Calculations on (dimethylamino)trimethylsilane adsorbed on α-cristobalite SiO2(101) slab terminated with OCH3 at 4.9 groups/nm² (1.63 nm² supercell) with rev-vdW-DF2//r2SCAN+rVV10 (remark: not checked against measurements; a lower, reacted state exists) yield a molecular adsorption energy (negative if bound) of -0.38 eV.
With RPBE//r2SCAN+rVV10, we obtain for the reaction O-H* + O-SiH2(NEt2)* → (O)2SiH2* + HNEt2 (later ligand exchange; following O-H* + SiH2(NEt2)2 → O-SiH2(NEt2)* + HNEt2; the grafted Si is bonded to one O of the surface) on a-InGaZnO4 surface, OH coverage 6.9 nm⁻² (1.16 nm² surface cell) (remark: not checked against measurements; may be largely strain; one patch of a glass that a learned potential made) a reaction energy (to the separated products) of 0.74 eV, a reaction energy (to the adsorbed products, before desorption) of 1.09 eV and a desorption energy of the gaseous product of -0.35 eV.
Calculations on the elementary step RuCl2(CO)2* → RuCl2(CO)* + CO* on Ru(0001) at an Cl precoverage of 5.9 nm⁻² (surface cell area 1.02 nm²) with optB88-vdW//rev-vdW-DF2 (remark: the same calculation in rev-vdW-DF2 missed its lab check on clean surfaces' barriers; an adsorbed state may be short-lived; the barrier may be too high, as the path starts above the reactants' lowest state; the saddle has no imaginary mode on a rigid slab; the barrier may be too low, as DFT didn't follow the whole path; an earlier saddle may be higher) yield a reverse activation barrier from the separately adsorbed products of 1.57 eV.
With transition-state theory on rev-vdW-DF2//r2SCAN+rVV10, we obtain for the reaction O-H* + HfCp2Cl2 → O-Hf(C5H5)2Cl* + HCl (HfCp2Cl2 = dichlorobis(cyclopentadienyl)hafnium) at a full inhibitor layer of acetic acid (bound by AcOH + OH* → C2H3O2* + H2O; 6.7 per nm²), less one molecule per cell, on amorphous HfO2 with 6.7×10¹⁴ OH/cm² (1.19 nm² surface unit cell, gas-phase pressure of 10 Pa) (remark: not checked against measurements; a lower path may exist; a surface atom is drawn up, over an unknown barrier; an unconfirmed saddle; one patch of a glass that a learned potential made; with estimated vibrations) a log10 of the rate constant of the reaction from the adsorbed state in s⁻¹ (250 °C) of -5.7.
Calculations on the surface reaction MoO2(C2H5)I(ads) + H(ads) → MoO2I(ads) + C2H6(ads) on Mo(110) with RPBE//rev-vdW-DF2 (remark: only an estimate, as no saddle converged) yield an activation barrier from the separately adsorbed reactants of 0.13 eV.